| Formula | Space group | Case | Functional | Remark | Result |
|---|---|---|---|---|---|
| HfZrSnS6 | P312 | - | HSE06+D3(BJ) | - | theoretical band gap E_g 1.01 eV |
| Sc₃GeSe₂ | Immm | under uniaxial strain of -1.5% in the [100] direction | HSE12 | - | theoretical band gap E_g 0.00 eV |
| CaSnTe₂ | P4/mmm | - | DFT (PBEsol) | - | formation energy per atom -0.97 eV atom⁻¹ |
| Ge₂BiSbSe₅ | Cm | - | r2SCAN meta-GGA | - | lowest optical phonon frequency at Γ (imaginary shown as negative) -71.52 1/cm |
| VW | Fd3̄m | at the lattice parameters of TaW | r2SCAN meta-GGA | - | average DOS within approximately ±0.2 eV of the Fermi level 1.154 states/eV per atom; average band velocity magnitude at E_F 4.140 10⁵ m/s |
| Li₂InAlSeS₃ | Cm | - | HSE06 hybrid DFT | - | average nearest-neighbor distance around Se (CN = 4) 2.502 angstrom; average nearest-neighbor distance around S (CN = 4) 2.401 angstrom |
| Rb₃TlCl₄ | I4/mmm | - | r²SCAN+SOC | - | hole effective mass (harmonic mean over directions) 0.690 m_e |
| Ti₄ZrN₄ | I4/m | at the lattice parameters of Hf₄ZrN₄ | HSEsol | - | average DOS within approximately ±0.2 eV of the Fermi level 0.434 states/eV per atom |
| BaLa₂ZrO₆ | R3 | - | WC | - | volume per atom 16.7 A^3/atom |
| Fr₂TlGaCl₆ | Fm3̄m | - | HSE06 hybrid DFT | - | formation energy per atom -1.56 eV atom⁻¹ |
| CaAu₄ZnIn | I4̄m2 | - | DFT (PBEsol) | - | formation energy per atom -0.45 eV atom⁻¹ |
| TlLaSTe | R3m | - | r2SCAN meta-GGA | - | formation energy per atom -1.55 eV atom⁻¹ |
| CdZn₄STe₄ | I4̄ | - | HSE06 hybrid DFT | - | theoretical lowest direct bandgap 2.034 eV |
| InAl4N2As3 | R3m | on the lattice of InAl4N2P3 | DFT (PBEsol) | without LO-TO splitting | highest-frequency Γ mode without LO–TO splitting 722 1/cm |
| RuPd2NiGe2 | P-4m2 | - | GAM | - | volume per atom 14.6 A^3/atom |
| Ti₂NbZn | I4/mmm | - | DFT (PBEsol) | - | Debye temperature derived from elastic moduli 363.7 K |